Q: What does r2SCAN + SOC give for electrons as charge carriers in IrS₂ (#62) (remark: The undoped crystal's own electrons and holes change the coefficient by 10 μV/K or more up to 10¹⁹ per cm³ at 600 K and up to 10²⁰ at 900 K, and the second set's often at heavier doping and lower temperature too. Those values, of which some even have their sign reversed, hang on the gap, and on giving electrons and holes the same relaxation time. r2SCAN usually makes a gap too narrow. HSE06 gives these bands a gap of 1.11 eV)?
A: The Seebeck coefficient at 300 K (doping 1e+18 per cm³) is -571 μV/K, the Seebeck coefficient at 300 K (doping 1e+19 per cm³) is -374 μV/K, the Seebeck coefficient at 300 K (doping 1e+20 per cm³) is -190 μV/K and the Seebeck coefficient at 300 K (doping 1e+21 per cm³) is -94 μV/K.

Q: What does r2SCAN+rVV10 give for Na₂SiO₂(OH)₂·5H₂O (#4)?
A: The switching barrier upper bound is 201 meV/atom, the polar well depth upper bound is 62.9 meV/atom and the non-polar reference's energy above the crystal is 62.9 meV/atom.